Simulation summary

Crystal, Case, Functional, Remark, Result
"indium gallium oxide (amorphous, 3 In per 1 Ga)", "O atom (bonded to 3 In at 2.07 to 2.12 Å), pristine, quenched model 3", LAK on r2SCAN geometries, such values missed their lab check; a learned potential made the glass, quadrupole coupling C_Q of ¹⁷O 3.68 MHz
amorphous In2O3, "O atom (bonded to 4 In; 2.81 Å from the defect) at an O vacancy holding one H (charge +1; as H on metal; the missing O was bonded to 4 In; nearest metals In at 2.2 Å, In at 2.2 Å, In at 2.4 Å, In at 2.6 Å and In at 3.6 Å)", HSE06 on r2SCAN geometries, such values missed their lab check; a learned potential made the glass; includes a lasting rearrangement of the glass, quadrupole coupling C_Q of ¹⁷O -1.85 MHz
amorphous InGaZnO₄ (a-InGaZnO₄), "O atom (bonded to 2 In and 2 Zn at 1.98 to 2.20 Å), pristine, quenched model 4", DFT (r2SCAN), such values missed their lab check; a learned potential made the glass, quadrupole coupling C_Q of ¹⁷O -1.96 MHz; field-gradient asymmetry η 0.67
a-InGaZnO (In:Ga:Zn = 3:1:2), "O atom (bonded to 2 In and 2 Zn; 2.22 Å from the defect) at interstitial H (charge -1; as a hydroxyl; nearest metals Zn at 2.4 Å, Zn at 2.4 Å, In at 2.6 Å, In at 2.7 Å and In at 2.9 Å)", HSE06 on r2SCAN geometries, "such values missed their lab check; a learned potential made the glass; the structure isn't a minimum in HSE06; it may ionize in a larger cell; metals trap two of the electrons, and in HSE06 such forms are almost never as stable as charge +1; includes a lasting rearrangement of the glass", quadrupole coupling C_Q of ¹⁷O -1.73 MHz
amorphous In-Ga-Zn oxide (In:Ga:Zn = 2:1:2), "O atom (bonded to 1 Ga and 2 Zn; to 1 Ga and 3 Zn without the defect; 2.83 Å from the defect) at an O vacancy holding two H (charge 0; as two H on metals; the missing O was bonded to 1 In, 1 Ga and 2 Zn; nearest metals Zn at 2.0 Å, Zn at 2.0 Å, Ga at 2.5 Å, In at 2.8 Å and Zn at 3.1 Å)", LAK on r2SCAN geometries, "such values missed their lab check; a learned potential made the glass; includes a lasting rearrangement of the glass; the sign means little, as η is near 1", quadrupole coupling C_Q of ¹⁷O -4.63 MHz
a-InGaZnO (In:Ga:Zn = 1:1:2), "O atom (bonded to 1 Ga and 2 Zn at 1.83 to 1.95 Å), pristine, quenched model 4", DFT (r2SCAN), such values missed their lab check; a learned potential made the glass, quadrupole coupling C_Q of ¹⁷O 4.98 MHz; field-gradient asymmetry η 0.32
a-InGaZnO (In:Ga:Zn = 1:1:4), "O atom (bonded to 4 Zn; 3.17 Å from the defect) at an O vacancy holding two H (charge 0; as two H on metals; the missing O was bonded to 1 Ga and 2 Zn; nearest metals Zn at 1.8 Å, Zn at 1.9 Å, Ga at 2.4 Å, Zn at 3.3 Å and Ga at 3.3 Å)", HSE06 on r2SCAN geometries, such values missed their lab check; a learned potential made the glass, quadrupole coupling C_Q of ¹⁷O 1.62 MHz
a-InGaZnO (In:Ga:Zn = 10:1:1), "O atom (bonded to 3 In; 2.51 Å from the defect) (the lower in coupling of 2 such) at an O vacancy holding two H (charge 0; as two H on metals; the missing O was bonded to 3 In; nearest metals In at 1.7 Å, In at 2.3 Å, In at 2.3 Å, In at 3.1 Å and In at 3.6 Å)", LAK on r2SCAN geometries, such values missed their lab check; a learned potential made the glass, quadrupole coupling C_Q of ¹⁷O 3.74 MHz
"gallium zinc oxide (amorphous, 1 Ga per 5 Zn)", "O atom (bonded to 1 Ga and 2 Zn; 2.80 Å from the defect) at an O vacancy holding one H (charge +1; as H on metal; the missing O was bonded to 4 Zn; nearest metals Zn at 1.7 Å, Zn at 2.1 Å, Zn at 2.7 Å, Zn at 2.7 Å and Ga at 3.2 Å)", DFT (r2SCAN), such values missed their lab check; a learned potential made the glass, quadrupole coupling C_Q of ¹⁷O -3.23 MHz; field-gradient asymmetry η 0.81
a-InGaZnO (In:Ga:Zn = 1:3:2), "O atom (bonded to 3 Ga; 3.22 Å from the defect) at interstitial H (charge -1; as H on metal; nearest metals In at 1.8 Å, Zn at 2.0 Å, In at 2.8 Å, Ga at 2.9 Å and Zn at 3.2 Å)", LAK on r2SCAN geometries, such values missed their lab check; a learned potential made the glass; usually not the lowest form at this charge, quadrupole coupling C_Q of ¹⁷O 5.02 MHz
a-InGaZnO (In:Ga:Zn = 5:1:3), "O atom (bonded to 1 In and 2 Ga at 1.87 to 2.15 Å), pristine, quenched model 4", LAK on r2SCAN geometries, such values missed their lab check; a learned potential made the glass, quadrupole coupling C_Q of ¹⁷O 4.31 MHz
"indium gallium oxide (amorphous, 1 In per 1 Ga)", "O atom (neighbours Ga at 1.88 Å (which has 4 O), Ga at 1.89 Å (4 O), In at 2.08 Å (5 O); 2.37 Å from the defect) at interstitial H (charge -1; as H on metal; nearest metals Ga at 1.7 Å, Ga at 2.2 Å, In at 2.3 Å, In at 2.9 Å and Ga at 3.1 Å)", HSE06 on r2SCAN geometries, such values missed their lab check; a learned potential made the glass; usually not the lowest form at this charge; includes a lasting rearrangement of the glass, quadrupole coupling C_Q of ¹⁷O 4.98 MHz; field-gradient asymmetry η 0.59
"gallium zinc oxide (amorphous, 2 Ga per 1 Zn)", "O atom (bonded to 1 Ga and 2 Zn at 1.80 to 1.93 Å) (the 2nd highest in coupling of 3 such), pristine, quenched model 2", DFT (r2SCAN), such values missed their lab check; a learned potential made the glass, quadrupole coupling C_Q of ¹⁷O 5.58 MHz; field-gradient asymmetry η 0.41
a-InGaZnO (In:Ga:Zn = 5:1:6), "O atom (bonded to 2 In and 2 Zn at 2.01 to 2.32 Å), pristine, quenched model 2", LAK on r2SCAN geometries, such values missed their lab check; a learned potential made the glass, quadrupole coupling C_Q of ¹⁷O 1.89 MHz
"indium zinc oxide (amorphous, 1 In per 5 Zn)", "O atom (of a hydroxyl; neighbours Zn at 1.99 Å (which has 4 O), Zn at 2.04 Å (4 O), Zn at 2.10 Å (5 O); H at 0.966 Å; 0.97 Å from the defect) at interstitial H (charge +1; as a hydroxyl; nearest metals Zn at 2.3 Å, Zn at 2.4 Å, Zn at 2.4 Å, Zn at 2.5 Å and Zn at 2.9 Å)", DFT (r2SCAN), such values missed their lab check; a learned potential made the glass; includes a lasting rearrangement of the glass, quadrupole coupling C_Q of ¹⁷O -6.31 MHz; field-gradient asymmetry η 0.18
amorphous In-Ga oxide (In:Ga = 1:2), "O atom (bonded to 1 In and 2 Ga at 1.89 to 2.07 Å), defect-free, quenched sample 2", DFT (r2SCAN), such values missed their lab check; a learned potential made the glass, quadrupole coupling C_Q of ¹⁷O 5.61 MHz; field-gradient asymmetry η 0.58
a-InGaZnO (In:Ga:Zn = 2:2:1), "O atom (bonded to 1 In, 2 Ga and 1 Zn; 3.16 Å from the defect) at interstitial H (charge -1; as a hydroxyl; nearest metals Ga at 2.3 Å, In at 2.6 Å, In at 2.7 Å, Ga at 2.7 Å and In at 2.9 Å)", DFT (r2SCAN), "such values missed their lab check; a learned potential made the glass; the structure isn't a minimum in HSE06; metals trap two of the electrons, and in HSE06 such forms are almost never as stable as charge +1", quadrupole coupling C_Q of ¹⁷O 2.75 MHz; field-gradient asymmetry η 0.46
a-InGaZnO (In:Ga:Zn = 1:2:1), "O atom (bonded to 1 In, 1 Ga and 1 Zn; 2.83 Å from the defect) at an O vacancy holding two H (charge 0; as two H on metals; the missing O was bonded to 1 In, 2 Ga and 1 Zn; nearest metals Ga at 1.8 Å, Ga at 2.1 Å, In at 2.1 Å, Zn at 2.6 Å and Zn at 3.6 Å)", LAK on r2SCAN geometries, such values missed their lab check; a learned potential made the glass, quadrupole coupling C_Q of ¹⁷O 4.54 MHz
a-InGaZnO (In:Ga:Zn = 4:1:1), "O atom (of a hydroxyl; neighbours In at 2.18 Å (which has 6 O), In at 2.21 Å (6 O); H at 0.980 Å; 0.98 Å from the defect) at interstitial H (charge -1; as a hydroxyl; nearest metals In at 2.3 Å, Zn at 2.4 Å, In at 2.6 Å, In at 2.7 Å and In at 3.4 Å)", DFT (r2SCAN), "such values missed their lab check; a learned potential made the glass; it may ionize in a larger cell; metals trap two of the electrons, and in HSE06 such forms are almost never as stable as charge +1; includes a lasting rearrangement of the glass", quadrupole coupling C_Q of ¹⁷O -5.62 MHz; field-gradient asymmetry η 0.69
"indium zinc oxide (amorphous, 2 In per 1 Zn)", "O atom (bonded to 2 In and 2 Zn at 1.98 to 2.34 Å), pristine, quenched model 2", LAK on r2SCAN geometries, such values missed their lab check; a learned potential made the glass, quadrupole coupling C_Q of ¹⁷O -2.37 MHz
"indium zinc oxide (amorphous, 1 In per 1 Zn)", "O atom (bonded to 1 In and 2 Zn at 1.91 to 2.16 Å), pristine, quenched model 4", r2SCAN with semicore states, such values missed their lab check; a learned potential made the glass, quadrupole coupling C_Q of ¹⁷O 3.87 MHz
"indium gallium oxide (amorphous, 1 In per 5 Ga)", "O atom (bonded to 1 In and 3 Ga; 2.61 Å from the defect) at an O vacancy holding one H (charge +1; as H on metal; the missing O was bonded to 1 In and 2 Ga; nearest metals Ga at 1.8 Å, In at 2.2 Å, Ga at 2.3 Å, Ga at 3.4 Å and Ga at 3.7 Å)", LAK on r2SCAN geometries, such values missed their lab check; a learned potential made the glass, quadrupole coupling C_Q of ¹⁷O 2.22 MHz
a-InGaZnO (In:Ga:Zn = 4:2:3), "O atom (bonded to 1 In, 1 Ga and 1 Zn at 1.85 to 2.08 Å), pristine, quenched model 2", r2SCAN with semicore states, such values missed their lab check; a learned potential made the glass, quadrupole coupling C_Q of ¹⁷O 4.10 MHz
a-InGaZnO (In:Ga:Zn = 2:1:1), "O atom (bonded to 2 In and 1 Ga at 1.85 to 2.07 Å), pristine, quenched model 1", LAK on r2SCAN geometries, such values missed their lab check; a learned potential made the glass, quadrupole coupling C_Q of ¹⁷O 4.36 MHz